LDA run on tin bismuth bromide (SnBiBr) (space group P3m1, No. 156) (remark: without LO-TO splitting) finished: top optical phonon = 140 cm⁻¹
SevenNet-l3i5 (machine-learned potential) run on KBiS2 (space group R-3m) (remark: without LO-TO splitting) finished: top optical phonon = 232 cm⁻¹